First-principles data

Calculations on the reaction O-H* + MoO2Cl2 → O-MoO2Cl* + HCl at a full inhibitor layer of (dimethylamino)trimethylsilane (bound by SiMe3(NMe2) + H* → SiC3H9* + C2H7N; 2.5 per nm²) on α-cristobalite SiO2(101) with 4.9 single silanols per nm² (1.63 nm² cell) with rev-vdW-DF2//r2SCAN+rVV10 (remark: not checked against measurements) yield a saddle-point energy relative to the isolated reactants of 0.75 eV, an activation energy Ea referenced to the adsorbed state of 1.05 eV, a ΔE_rxn (separated reactants → adsorbed products) of 0.30 eV and an E(separated products) − E(separated reactants) of 0.22 eV.